First-principles data

Compound & Functional & Bulk elastic modulus [GPa] \\
\hline
B2 NiBe & DFT (PBE) & 182 \\